{"compound": "rhombohedral trichromium dicarbide (Cr3C2)", "space_group": "R-3c", "method": "r2SCAN", "average Bader volume of Cr [Å3]": 9.5, "average Bader volume of C [Å3]": 10.2}